Computed values

InGaZnO₄ (amorphous, quench rate = 270 K/ps), O atom (bonded to 2 In, 1 Ga and 1 Zn; to 1 In, 1 Ga and 1 Zn without the defect; 3.80 Å from the defect) at interstitial H (charge -1; as H on metal; nearest metals Zn at 1.6 Å, Zn at 1.8 Å, In at 2.7 Å, Zn at 3.2 Å and Zn at 3.6 Å) by DFT (r2SCAN) (remark: such values missed their lab check; a learned potential made the glass; the structure isn't a minimum in HSE06; usually not the lowest form at this charge) → ¹⁷O NMR quadrupolar coupling parameter C_Q 3.23 MHz, η (EFG) 0.21
amorphous indium zinc oxide with an atomic In:Zn ratio of 1:1, O atom (bonded to 2 In and 1 Zn at 1.93 to 2.08 Å), defect-free, quenched sample 3 by DFT (r2SCAN) (remark: such values missed their lab check; a learned potential made the glass) → ¹⁷O NMR quadrupolar coupling parameter C_Q 3.91 MHz, η (EFG) 0.49
amorphous In-Ga-Zn-O (In:Ga:Zn = 4:2:3), O atom (bonded to 2 In and 1 Ga; 3.29 Å from the defect) at interstitial H (charge -1; as H on metal; nearest metals In at 2.0 Å, In at 2.0 Å, In at 2.3 Å, Zn at 3.0 Å and Zn at 3.0 Å) by LAK on r2SCAN geometries (remark: such values missed their lab check; a learned potential made the glass; usually not the lowest form at this charge; includes a lasting rearrangement of the glass) → ¹⁷O NMR quadrupolar coupling parameter C_Q 3.68 MHz
amorphous In-Ga-Zn oxide (In:Ga:Zn = 2:1:2), O atom (bonded to 2 In, 1 Ga and 1 Zn at 1.88 to 2.23 Å), defect-free, quenched sample 3 by LAK on r2SCAN geometries (remark: such values missed their lab check; a learned potential made the glass) → ¹⁷O NMR quadrupolar coupling parameter C_Q 4.15 MHz